{"compound": "Zr3Fe2Rh", "space_group": "P4/mmm", "method": "vdW-DF-cx", "net moment [μB/atom]": 0.16}
{"compound": "Mn3Fe3PtNi", "space_group": "P4mm", "method": "TASK", "net moment [μB/atom]": 2.75}
{"compound": "CeBr3", "space_group": "P63/m", "method": "PBEsol+SOC", "net moment [μB/atom]": 0.23}
{"compound": "CoNi4", "space_group": "I4/m", "method": "HISS", "remark": "doubtful: the cells may be in different spin or electronic states, so their differences needn't come from the stated change", "net moment [μB/atom]": 0.98}
{"compound": "FeCu4Pd4", "space_group": "I4/mmm", "method": "r²SCAN", "net moment [μB/atom]": 0.47}
{"compound": "VCoSi", "space_group": "R-3m", "system": "(11-20) surface, 7.5 Å film", "method": "GAM", "remark": "doubtful", "net moment [μB/atom]": 0.35}
{"compound": "NiTi2O5", "space_group": "Cmcm", "system": "(001) surface, 4.9 Å film", "method": "HISS", "net moment [μB/atom]": 0.25}
{"compound": "VSnSSe3", "space_group": "Pm", "method": "BEEF-vdW", "net moment [μB/atom]": 0.14}
{"compound": "CrAlF6", "space_group": "R-3", "system": "(11-20) face, 5.0 Å film", "method": "r²SCAN", "net moment [μB/atom]": 0.38}
{"compound": "Pt4PdNi5", "space_group": "P4/mmm", "method": "HSE", "net moment [μB/atom]": 0.74}
{"compound": "Mg4CeNdSi4", "space_group": "I4/mmm", "method": "HSE", "net moment [μB/atom]": 0.41}
{"compound": "VFe2SnPb2", "space_group": "Amm2", "method": "r²SCAN", "net moment [μB/atom]": 1.11}
{"compound": "UAsTe", "space_group": "P4/nmm", "system": "(100) surface, 4.1 Å film", "method": "GGA-PBEsol", "net moment [μB/atom]": 0.33}
{"compound": "AgMnSe2", "space_group": "P-3m1", "system": "(10-10) surface, 6.5 Å film", "method": "r²SCAN", "net moment [μB/atom]": 1.00}
{"compound": "MnIr5", "system": "film, in (010) orientation,, about 11 Å thick", "method": "HSE", "net moment [μB/atom]": 0.43}
{"compound": "Cs2TlMnCl6", "space_group": "Fm-3m", "method": "r2SCAN+rVV10", "net moment [μB/atom]": 0.40}
{"compound": "Pt7Ni2", "system": "(11-20) film, about 7 Å thick ({211} on the underlying cubic axes), with Ir for the outermost Pt", "method": "GGA-PBEsol", "net moment [μB/atom]": 0.23}
{"compound": "FePd3Ni2", "space_group": "P2/m", "method": "r²SCAN", "net moment [μB/atom]": 1.02}
{"compound": "FeNiZn2", "space_group": "P4/mmm", "method": "r²SCAN", "net moment [μB/atom]": 0.63}
{"compound": "CeRh2Ge2", "space_group": "I4/mmm", "system": "(100) face, 4.1 Å film", "method": "LDA+SOC", "remark": "doubtful", "net moment [μB/atom]": 0.04}
{"compound": "MnB4", "system": "film, in (010) orientation,, about 11 Å thick", "method": "GGA-PBEsol", "remark": "doubtful", "net moment [μB/atom]": 0.07}
{"compound": "Co2Cu5", "space_group": "C2/m", "system": "(100) face, 12.3 Å film", "method": "HSE", "remark": "doubtful: the cells may be in different spin or electronic states, so their differences needn't come from the stated change", "net moment [μB/atom]": 0.57}
{"compound": "YVGe", "space_group": "P4/nmm", "system": "(001) surface, 7.6 Å film", "method": "r2SCAN+D3(BJ)", "net moment [μB/atom]": 0.04}
{"compound": "TaNbMoMn", "space_group": "F-43m", "system": "(110) face, 6.6 Å film", "method": "GGA-PBEsol", "net moment [μB/atom]": 0.36}
{"compound": "YZrAs", "system": "(100) film, about 8 Å thick (on the ordered crystal's own axes), with Er for the outermost Y", "method": "GGA-PBEsol", "net moment [μB/atom]": 0.36}
{"compound": "Fe5Pt5Pd2", "system": "film, in (100) orientation,, about 12 Å thick (on the ordered crystal's own axes), with Co for the outermost Fe", "method": "GGA-PBEsol", "net moment [μB/atom]": 1.34}
{"compound": "WVO4", "space_group": "Pmn2_1", "system": "(100) face, 7.0 Å film", "method": "GGA-PBEsol", "remark": "doubtful", "net moment [μB/atom]": 0.12}
{"compound": "Ir3Co", "space_group": "P-6m2", "system": "(11-20) face, 4.0 Å film", "method": "GGA-PBEsol", "net moment [μB/atom]": 0.67}
{"compound": "MnFe2PdNi2", "space_group": "P4/mmm", "system": "(110) face, 3.7 Å film", "method": "HSE", "net moment [μB/atom]": 2.14}
{"compound": "MnPd10", "space_group": "C2/m", "system": "(100) surface, 13.4 Å film", "method": "HSE", "net moment [μB/atom]": 0.74}
{"compound": "U2Pt2In", "space_group": "P4/mbm", "method": "HSE", "remark": "not the ground state", "net moment [μB/atom]": 0.89}
{"compound": "TaCrN", "space_group": "P31m", "system": "(10-10) face, 13.1 Å film", "method": "HISS", "net moment [μB/atom]": 0.82}